formula	space group	case	theory	result
GdSO4Cl	No. 14	T = 300 K	r2SCAN	frequency at which the normalised accumulated lattice thermal conductivity for 100 nm crystallites reaches 50% 59 cm^-1
LiLaC2N4	No. 11	T = 300 K	r2SCAN	frequency at which the normalised accumulated lattice thermal conductivity for 100 nm crystallites reaches 50% 76 cm^-1; frequency at which the normalised accumulated lattice thermal conductivity for 100 nm crystallites reaches 90% 222 cm^-1
PtCs2TeO6	No. 164	T = 300 K	r2SCAN	frequency at which the normalised accumulated lattice thermal conductivity for 100 nm crystallites reaches 50% 184 cm^-1; frequency at which the normalised accumulated lattice thermal conductivity for 100 nm crystallites reaches 90% 333 cm^-1
Gd2ZnS2O14Te2	No. 2	T = 300 K	r2SCAN	frequency at which the normalised accumulated lattice thermal conductivity for 100 nm crystallites reaches 90% 192 cm^-1
Ag3Ge5P6	I-43m	at 300 K	r2SCAN	frequency at which the normalised accumulated lattice thermal conductivity for 100 nm crystallites reaches 50% 63 cm^-1; frequency at which the normalised accumulated lattice thermal conductivity for 100 nm crystallites reaches 90% 343 cm^-1
Al2Ga2Sb2O9	No. 55	T = 600 K	r2SCAN	frequency at which the normalised accumulated lattice thermal conductivity for 100 nm crystallites reaches 50% 100 cm^-1
Pd(SO4)2	C2/m	at 300 K	r²SCAN+rVV10	frequency at which the normalised accumulated lattice thermal conductivity for 100 nm crystallites reaches 50% 88 cm^-1; frequency at which the normalised accumulated lattice thermal conductivity for 100 nm crystallites reaches 90% 316 cm^-1
AlLiB14	No. 74	T = 600 K	r2SCAN	frequency at which the normalised accumulated lattice thermal conductivity for 100 nm crystallites reaches 50% 403 cm^-1
CrNb3P6O24	No. 146	T = 300 K	r²SCAN+U	frequency at which the normalised accumulated lattice thermal conductivity for 100 nm crystallites reaches 50% 89 cm^-1; frequency at which the normalised accumulated lattice thermal conductivity for 100 nm crystallites reaches 90% 271 cm^-1
Ti3Na2O7	No. 11	T = 300 K	r2SCAN	frequency at which the normalised accumulated lattice thermal conductivity for 100 nm crystallites reaches 50% 140 cm^-1
Ca3Ge3Mo2O12	No. 230	T = 300 K	r²SCAN+U	frequency at which the normalised accumulated lattice thermal conductivity for 100 nm crystallites reaches 50% 83 cm^-1; frequency at which the normalised accumulated lattice thermal conductivity for 100 nm crystallites reaches 90% 200 cm^-1
moskvinite-(Y) (YNa2KSi6O15)	-	T = 600 K	r2SCAN	frequency at which the normalised accumulated lattice thermal conductivity for 100 nm crystallites reaches 90% 441 cm^-1
moganite-type AlPO4	-	T = 300 K	r2SCAN	frequency at which the normalised accumulated lattice thermal conductivity for 100 nm crystallites reaches 50% 73 cm^-1; frequency at which the normalised accumulated lattice thermal conductivity for 100 nm crystallites reaches 90% 312 cm^-1
MnAg2TeO6	No. 146	T = 300 K	r²SCAN+U	frequency at which the normalised accumulated lattice thermal conductivity for 100 nm crystallites reaches 50% 112 cm^-1; frequency at which the normalised accumulated lattice thermal conductivity for 100 nm crystallites reaches 90% 323 cm^-1
CuInO(PO4)	Pnma	at 600 K	r2SCAN	frequency at which the normalised accumulated lattice thermal conductivity for 100 nm crystallites reaches 50% 66 cm^-1
Y2C3N6	No. 167	T = 300 K	r2SCAN	frequency at which the normalised accumulated lattice thermal conductivity for 100 nm crystallites reaches 90% 207 cm^-1
NbAlO4	No. 109	T = 300 K	r2SCAN	frequency at which the normalised accumulated lattice thermal conductivity for 100 nm crystallites reaches 50% 112 cm^-1; frequency at which the normalised accumulated lattice thermal conductivity for 100 nm crystallites reaches 90% 286 cm^-1
MgNa2SiO4	No. 33	T = 300 K	r2SCAN	frequency at which the normalised accumulated lattice thermal conductivity for 100 nm crystallites reaches 50% 128 cm^-1
Zn4P6N12Se	I-43m	at 600 K	r2SCAN	frequency at which the normalised accumulated lattice thermal conductivity for 100 nm crystallites reaches 50% 88 cm^-1; frequency at which the normalised accumulated lattice thermal conductivity for 100 nm crystallites reaches 90% 484 cm^-1
double perovskite NbCoSr2O6	No. 225	T = 600 K	r²SCAN+U	frequency at which the normalised accumulated lattice thermal conductivity for 100 nm crystallites reaches 50% 164 cm^-1; frequency at which the normalised accumulated lattice thermal conductivity for 100 nm crystallites reaches 90% 403 cm^-1
A-site-ordered perovskite Cr4Mn3LaO12	-	T = 600 K	r²SCAN+U	frequency at which the normalised accumulated lattice thermal conductivity for 100 nm crystallites reaches 50% 95 cm^-1; frequency at which the normalised accumulated lattice thermal conductivity for 100 nm crystallites reaches 90% 293 cm^-1
BaMo2O11Se2	No. 36	T = 300 K	r2SCAN	frequency at which the normalised accumulated lattice thermal conductivity for 100 nm crystallites reaches 90% 310 cm^-1
MoNa3O4Cl	No. 129	T = 300 K	r2SCAN	frequency at which the normalised accumulated lattice thermal conductivity for 100 nm crystallites reaches 90% 360 cm^-1
In5La3O12	No. 230	T = 300 K	r2SCAN	frequency at which the normalised accumulated lattice thermal conductivity for 100 nm crystallites reaches 50% 50 cm^-1; frequency at which the normalised accumulated lattice thermal conductivity for 100 nm crystallites reaches 90% 151 cm^-1
CaVP4O12	C2/c	at 300 K	r²SCAN+U	frequency at which the normalised accumulated lattice thermal conductivity for 100 nm crystallites reaches 50% 65 cm^-1; frequency at which the normalised accumulated lattice thermal conductivity for 100 nm crystallites reaches 90% 242 cm^-1
GaPO3S	P1	at 600 K	r2SCAN	frequency at which the normalised accumulated lattice thermal conductivity for 100 nm crystallites reaches 90% 140 cm^-1
Mn4P6N12S	I-43m	at 300 K	r2SCAN	frequency at which the normalised accumulated lattice thermal conductivity for 100 nm crystallites reaches 50% 98 cm^-1; frequency at which the normalised accumulated lattice thermal conductivity for 100 nm crystallites reaches 90% 414 cm^-1
PdRb2C2	No. 164	T = 300 K	r2SCAN	frequency at which the normalised accumulated lattice thermal conductivity for 100 nm crystallites reaches 50% 102 cm^-1; frequency at which the normalised accumulated lattice thermal conductivity for 100 nm crystallites reaches 90% 394 cm^-1
mikasaite (Fe2S3O12)	-	T = 300 K	r²SCAN+U	frequency at which the normalised accumulated lattice thermal conductivity for 100 nm crystallites reaches 90% 243 cm^-1
BaN3Cl	No. 11	T = 300 K	r2SCAN	frequency at which the normalised accumulated lattice thermal conductivity for 100 nm crystallites reaches 90% 142 cm^-1
SnSbO4	No. 65	T = 300 K	r2SCAN	frequency at which the normalised accumulated lattice thermal conductivity for 100 nm crystallites reaches 50% 109 cm^-1; frequency at which the normalised accumulated lattice thermal conductivity for 100 nm crystallites reaches 90% 350 cm^-1
MgCuAgF6	No. 163	T = 300 K	r2SCAN	frequency at which the normalised accumulated lattice thermal conductivity for 100 nm crystallites reaches 50% 63 cm^-1; frequency at which the normalised accumulated lattice thermal conductivity for 100 nm crystallites reaches 90% 222 cm^-1